| Compound | Method | Minimum adsorbate–surface F–Mo distance [angstrom] |
|---|---|---|
| atomic fluorine adsorbed on molybdenum (110) | rev-vdW-DF2 | 2.14 |